DFT results

Q: What does harmonic transition-state theory on rev-vdW-DF2 give for the decomposition of surface-bound CH2OH to surface-bound CH2 and OH on silicon-terminated CoSi2(111) (remark: this method missed its lab check on barriers)?
A: The log10(k_f/s⁻¹) at 200 °C is 9.2, the log10(k_f/s⁻¹) at 300 °C is 9.8, the log10(k_f/s⁻¹) at 400 °C is 10.1 and the log10 k_b (s⁻¹ per site, unit coverages) at 300 °C is -0.3.